First-principles data

Compound & Space group & Case & Functional & Result \\
\hline
fluorite CdF2 & Fm-3m & temperature: 300 & Boltzmann equation in the hybrid HSE06 & mean frequency-normalised phonon linewidth at 300 K from HSE06 Boltzmann transport 11.88 % \\
tetragonal ZnBeO₂ & I4̄2d & - & DD-r2SCANH with spin-orbit coupling & calculated E_g 6.03 eV \\